Computed values

Calculations on perovskite CaSnO<sub>3</sub>(010) with an Al(100) overlayer with r2SCAN+rVV10 with HSE06 band edges (remark: this method failed a lab check: a barrier's change between two metals on one substrate) yield an n-type barrier height of 0.143 eV and a p-type barrier height of 4.06 eV.